crystal & symmetry & case & functional & remark & result \\
\hline
Zr$_2$Ir$_6$B & Fm-3m & (111) surface, 9.3 Å thick film & DFT-PBEsol & - & density of states within about 0.2 eV of the Fermi energy 0.376 states/eV per atom \\
Pr$_2$Pt$_2$In & P4/mbm & - & DFT-PBEsol & - & atomic volume 22.3 Å³/atom \\
Cu$_3$Al & Pm-3n & Pb$_{Al}$ defect, site fraction 1/8 & OFR2 & doubtful: it includes the strain energy of another functional's geometry & substitutional energy 1.47 eV \\
rhombohedral nickel carbide & - & Cl$_{C}$ defect, x_Cl = 25% & r2SCAN+rVV10 & - & density of states within about 0.4 eV of the Fermi energy 0.614 states/eV per atom \\
W3ReSSe7 & P1 & Mo substituting for W (next to 2 S and 4 Se), 1 in 6 & optB88-vdW & doubtful: the cells may differ in a second way, such as a distortion that only some of them made, so their differences needn't come from the stated change & density of states within about 0.4 eV of the Fermi energy 0.186 states/eV per atom \\
Ga$_5$As$_3$Se$_3$ & Pmm2 & Te$_{As}$ defect (site 1 of 2), site fraction 1/12 & rVV10 & doubtful & substitutional energy 0.87 eV \\
MgHfAl$_2$ & P4/mmm & neutral Mg$_{Hf}$ defect, 32-atom cell, chemical potentials of the pure elements & mBEEF & doubtful: it includes the strain energy of another functional's geometry & formation energy 1.34 eV \\
Nb2V2C3 & R3m & - & DFT-HSE06 & - & density of states within about 0.4 eV of the Fermi energy 0.380 states/eV per atom \\
Pb$_{10}$S$_9$Se & C2/m & neutral V$_{S}$ defect (site 3 of 5), supercell size: 40 atoms & DFT-HSE06 & - & average outward displacement of the defect's nearest neighbors -0.059 Å; largest displacement of a host atom 0.244 Å \\
Ba$_2$RuAlO$_6$ & R-3m & neutral V$_{O}$ defect (site 2 of 2), 40-atom cell, chemical potentials of the pure elements & DFT-HSE06 & not the ground state; doubtful: it includes the strain energy of another functional's geometry & formation energy 3.07 eV \\
Pd$_9$AuSn$_2$ & P4/mmm & neutral V$_{Pd}$ defect (site 4 of 4), supercell size: 24 atoms & HSE12s & - & density of states within about 0.4 eV of the Fermi energy 0.432 states/eV per atom \\
lithium niobate-type magnesium titanate & - & Fe$_{Mg}$ defect, site fraction 1/8 & BEEF-vdW & - & total spin moment m$_s$ of the cell 4 Bohr magnetons; maximum spin magnetic moment on a single atom 3.605 Bohr magnetons \\